According to DFT (r2SCAN), a Se-on-O substitution (Se_O) (next to 4 In) in hexagonal ordered In₁.₅Al₀.₅O₃ in P-6m2 (site fraction 1/18) has a substitution energy of 2.84 eV.

At the rVV10 level, an Au-on-Bi substitution (Au_Bi) in rhombohedral BiMg₃Rh₃ in R-3m (site fraction 1/4) (remark: doubtful: it includes the strain energy of another functional's geometry) shows a substitution energy of -0.55 eV.

At the DFT (LDA) level, Ir substituting for Cd in wurtzite CdS in P63mc (1 in 18) (remark: doubtful: it includes the strain energy of another functional's geometry) shows a substitution energy of 3.87 eV.

At the r2SCAN+D3(BJ) level, a Li-on-Al substitution (Li_Al) in wurtzite aluminum nitride in P6₃mc (site fraction 1/36) shows a substitution energy of 6.23 eV.

According to MACE-MPA-0 (machine-learned potential), a Zr-on-Hf substitution (Zr_Hf) in cubic AlCuHfRh in F-43m (site fraction 1/8) has a substitution energy of 0.06 eV.

At the DFT (r2SCAN) level, a Ga-on-Si substitution (Ga_Si) (site 2 of 2) in monoclinic barium disilicide in C2/m (site fraction 1/16) shows a substitution energy of -0.43 eV.

According to DFT (r2SCAN), a P-on-O substitution (P_O) (site 4 of 4) in monoclinic O₈Ta₂Zn₃ in C2/c (site fraction 1/16) has a substitution energy of 5.58 eV.

At the MACE-MPA-0+D3(BJ) (machine-learned potential) level, S substituting for C (site 2 of 5) in 15R-SiC in R3m (1 in 35) shows a substitution energy of 1.42 eV.

At the hybrid DFT (HSE06) level, Si substituting for P (site 2 of 2) in GaAl6P4As3 in Imm2 (1 in 8) (remark: doubtful: it includes the strain energy of another functional's geometry) shows a substitution energy of 2.95 eV.

According to PET-MAD-S 1.6 (machine-learned potential), an Au-on-Pd substitution (Au_Pd) in tetragonal BaGe₂PdRh in I-4m2 (site fraction 1/5) (remark: doubtful: it relaxed to a cell whose proportions differ from the given one's by over 8%) has a substitution energy of 0.92 eV.

According to hybrid DFT (HSE06), a Ti-on-W substitution (Ti_W) in cubic Mo₂NbW in F-43m (site fraction 1/8) has a substitution energy of -0.06 eV.

At the DFT (r2SCAN) level, a Sb-on-Sn substitution (Sb_Sn) in stannite copper manganese tin selenide in I-42m (site fraction 1/4) shows a substitution energy of 1.10 eV.

According to DFT (PBEsol), a Si-on-C substitution (Si_C) in niobium gallium carbide MAX phase (site fraction 1/8) has a substitution energy of 3.24 eV.

According to GAM, a Ni-on-Sn substitution (Ni_Sn) in A15 SnTa₃ (site fraction 1/8) has a substitution energy of 1.45 eV.

According to OFR2, a Sb-on-Te substitution (Sb_Te) (site 1 of 2) in monoclinic Cu₂SSiTe₃Zn in Cm (site fraction 1/12) (remark: doubtful: it includes the strain energy of another functional's geometry) has a substitution energy of 0.85 eV.

At the vdW-DF3-opt2 level, In substituting for Mg in Li2Mg2BiAs in P-4m2 (1 in 8) (remark: doubtful: it includes the strain energy of another functional's geometry) shows a substitution energy of 1.40 eV.

According to r2SCAN+D3(BJ)-ATM, Ru substituting for In (site 1 of 5) in In5AlP4Sb2 in P1 (1 in 20) (remark: doubtful) has a substitution energy of 1.10 eV.

At the MS0 level, Ag substituting for Ru in Ti3MoRu2 in P4/mmm (1 in 8) (remark: doubtful: it includes the strain energy of another functional's geometry) shows a substitution energy of 1.80 eV.

According to LAK, a Sb-on-As substitution (Sb_As) in tetragonal AsSc₄Se₃ in I4/mmm (site fraction 1/4) (remark: doubtful: it includes the strain energy of another functional's geometry) has a substitution energy of 1.44 eV.

At the DFT (PBEsol) level, a Pt-on-Cu substitution (Pt_Cu) in cubic Cu₄PdYb in F-43m (site fraction 1/16) shows a substitution energy of -0.87 eV.

According to DFT (PBEsol), Ag substituting for Pd in ZrPd2O6 in P-31m (1 in 6) has a substitution energy of 2.40 eV.

According to hybrid DFT (HSE06), a Pt substitutional (Pt_Nb) in cubic niobium metal in Im-3m (site fraction 1/32) has a substitution energy of -2.04 eV.

According to DFT (LDA), a Sb-on-S substitution (Sb_S) (next to 1 Hf and 2 Zr) in trigonal HfS₄Se₄Zr₃ in P3 (site fraction 1/12) (remark: doubtful: it includes the strain energy of another functional's geometry) has a substitution energy of 3.06 eV.

According to DFT (r2SCAN), a Ni-on-Nb substitution (Ni_Nb) in A15 niobium-germanium (site fraction 1/24) has a substitution energy of 0.09 eV.